Computed values

formula, space group, system, functional, electron work function [eV]
Ga₂Rh₄FeY (001) surface, P4/mmm, "terminated by 2 Rh, with FeGa beneath", DFT-r2SCAN, 4.3
Al₅Co₆Sc (021) surface, Cmmm, "Sc-terminated, with Co beneath", DFT-r2SCAN, 3.2